DFT results

| Formula | Case | Theory | Remark | Result |
|---|---|---|---|---|
| clean RuAl(110) surface | C atom (bonded to 3 H and C) of intact adsorbed acetic acid, coverage 1.00 per nm² | r2SCAN ΔSCF on r2SCAN+rVV10 geometries | its lab check passed, but had no case like this | Fermi-referenced C 1s XPS binding energy calibrated to a single measured peak 285.06 eV |
| hydroxylated ($\bar{1}$11) face of monoclinic-phase HfO$_2$ bearing 2.3 terminal and 2.3 bridging OH groups per square nanometer | C atom (bonded to 2 H and 2 C) of intact adsorbed Si(nPr)(OMe)3, coverage 0.76 per nm² | PBEsol ΔSCF on r2SCAN+rVV10 geometries | its lab check passed, but had no case like this | C 1s XPS binding energy referred to the vacuum level of the surface before adsorption and calibrated to a single measured peak 289.36 eV |
| gaseous 1,3-dimethylimidazol-2-ylidene (IMe) | C atom (bonded to 2 N), isolated molecule | r2SCAN ΔSCF on r2SCAN+rVV10 geometries | - | C 1s CEBE (vs. vacuum, calibrated to one measured line) 290.05 eV; ΔE$_B$(C 1s) relative to C bound to 4 H in CH$_4$(g) -0.79 eV; C 1s CLS in the initial-state approximation, relative to C bonded to 4 H in an isolated CH$_4$ molecule 0.66 eV; C 1s BE shift due to final-state effects, referenced to C with 4 bonded H neighbors in CH$_4$ vapor -1.45 eV |
| amorphous SiO2 with 4.1 OH per nm² | C atom (bonded to 2 H, N and C; C-N 1.46 Å, C-C 1.52 Å; one of 3 alike) of intact adsorbed Hf(NEtMe)4, coverage 0.69 per nm² | r2SCAN ΔSCF on r2SCAN+rVV10 geometries | its lab check passed, but had no case like this; one small patch, and a learned potential made the glass; the surface is metastable, as it has a lower form; at best metastable, as a reacted form is lower | C 1s XPS binding energy referred to the vacuum level of the surface before adsorption and calibrated to a single measured peak 290.88 eV |
| Ir(111)-(2×2) with 0.25 ML of O in fcc sites | C atom (in C3H5O; bonded to O and C, and to O of the surface) of reacted EtCOOH (split into C3H5O (on Ir and O) and OH (on Ir)), coverage 0.98 per nm² | RPBE ΔSCF on r2SCAN+rVV10 geometries | its lab check passed, but had no case like this; other products may be lower | Fermi-referenced C 1s XPS binding energy calibrated to a single measured peak 286.79 eV |
| clean amorphous InGaZnO$_4$ surface | C atom (bonded to H, 2 C and Pt; one of 3 alike) of intact adsorbed Pt(MeCp)Me3, coverage 0.86 per nm² | r2SCAN ΔSCF on r2SCAN+rVV10 geometries | its lab check passed, but had no case like this; one small patch, and a learned potential made the glass | C 1s XPS binding energy referred to the vacuum level of the surface before adsorption and calibrated to a single measured peak 290.75 eV |
| clean Mo(110) | C atom (in C12H11Mo; bonded to 2 C and Mo, and to 2 Mo of the surface) of reacted Mo(C6H6)2 (split into C12H11Mo (on Mo) and H (on Mo)), coverage 0.89 per nm² | r2SCAN ΔSCF on r2SCAN+rVV10 geometries | its lab check passed, but had no case like this; other products may be lower | Fermi-referenced C 1s XPS binding energy calibrated to a single measured peak 284.19 eV |
| uncovered (111) face of CoSi$_2$ with a terminal silicon–cobalt–silicon trilayer | C atom (bonded to O and W; one of 4 alike) of intact adsorbed W(CO)6, coverage 0.91 per nm² | RPBE ΔSCF on r2SCAN+rVV10 geometries | its lab check passed, but had no case like this; partly dissociated, with a bond stretched by over 18%; at best metastable, as a reacted form is lower | Fermi-referenced C 1s XPS binding energy calibrated to a single measured peak 285.65 eV |
| gaseous (hexafluoroacetylacetonato)(vinyltrimethylsilane)copper (Cu(hfac)(vtms)) | C atom (bonded to 3 H and Si; one of 3 alike), isolated molecule | RPBE ΔSCF on r2SCAN+rVV10 geometries | its lab check passed, but lacked some of these elements | C 1s CEBE (vs. vacuum, calibrated to one measured line) 289.86 eV; ΔE$_B$(C 1s) relative to C bound to 4 H in CH$_4$(g) -0.98 eV |
| β-Si$_3$N$_4$(0001) (6.0 OH/nm², 6.0 NH/nm²) | C atom (in C6H18HfN3; bonded to 3 H and N; one of 6 alike) of the adsorbed product of the step O-H* + Hf(NMe2)4 → O-Hf(NMe2)3* + HNMe2, coverage 0.67 per nm² | PBEsol ΔSCF on r2SCAN+rVV10 geometries | its lab check passed, but had no case like this; the surface is metastable, as it has a lower form; the product may have lower forms | C 1s XPS binding energy referred to the vacuum level of the surface before adsorption and calibrated to a single measured peak 291.01 eV |
| clean TiN(100) surface | C atom (bonded to 3 H and Pt; one of 3 alike) of intact adsorbed Pt(MeCp)Me3, coverage 0.86 per nm² | RPBE ΔSCF on r2SCAN+rVV10 geometries | its lab check passed, but had no case like this; partly dissociated, with a bond stretched by over 18% | Fermi-referenced C 1s XPS binding energy calibrated to a single measured peak 283.94 eV |
| gaseous trichloro(propyl)silane (Si(nPr)Cl3) | C atom (bonded to 3 H and C), isolated molecule | RPBE ΔSCF on r2SCAN+rVV10 geometries | - | C 1s CEBE (vs. vacuum, calibrated to one measured line) 290.74 eV; ΔE$_B$(C 1s) relative to C bound to 4 H in CH$_4$(g) -0.11 eV |